Bi2CaO4 [Fdd2]
functional: GGA-PBEsol
bulk elastic modulus: 92 GPa

MgSc4C2S [P-6m2]
functional: GGA-PBEsol
bulk elastic modulus: 83 GPa

Cd2Na2AsP [P-4m2]
functional: GGA-PBEsol
bulk elastic modulus: 48 GPa

AuPdTi3Zr [I4/mmm]
functional: GGA-PBEsol
bulk elastic modulus: 139 GPa

Nb4Rh [R-3m]
functional: GGA-PBEsol
bulk elastic modulus: 207 GPa

Ni4Mg10SrBa [C2/m]
functional: PET-OMat-S (machine-learned potential)
bulk elastic modulus: 40 GPa

Al2Mg2S2Se3 [P-3m1]
functional: PET-OMat-S+D3(BJ) (machine-learned potential)
bulk elastic modulus: 41 GPa

NiPt5Ge4 [Amm2]
functional: MACE-MPA-0 (machine-learned potential)
bulk elastic modulus: 163 GPa

AlCoGe [P4/nmm]
functional: GGA-PBEsol
bulk elastic modulus: 135 GPa

VInSe2 [P-6m2]
functional: GGA-PBEsol
bulk elastic modulus: 56 GPa

Ni5Co4Fe4 [I4/m]
functional: GGA-PBEsol
bulk elastic modulus: 223 GPa

Sn2Pd13 [P-1]
functional: PET-OMat-S (machine-learned potential)
bulk elastic modulus: 153 GPa